Simulation summary

1. C₂₀H₈O₂ in P2₁/c, No. 14: RS-DDH calculated band gap 3.3 eV
2. Rh₂Ni in P3̄m1, No. 164: DFT-PBEsol formation enthalpy 0.1 eV/atom
3. aluminium diboride (AlB₂) in P6/mmm, No. 191, -1% [11̄00] uniaxial strain: MS1 V/N 9 Å³/atom
4. ordered Ni₃Si₀.₅Ge₀.₅ in I4/mmm, No. 139: DFT-r2SCAN cell length a 4.951 angstrom, c 6.999 angstrom, theoretical density 8.766 g/cc, mean NN distance 2.475 angstrom